Computed values

formula & symmetry & system & theory & remark & E_f [eV] \\
\hline
rhombohedral Sc6IrO12 & R-3 & neutral H interstitial, 38-atom simulation cell, with respect to the elemental phases & OFR2 & doubtful: it includes the strain energy of another functional's geometry & -0.67 \\
orthorhombic In7As5Sb2 & Immm & neutral vacancy on the As sublattice (site 1 of 3), 28-atom simulation cell, with respect to the elemental phases & DFT-LDA & doubtful: it includes the strain energy of another functional's geometry & 0.18 \\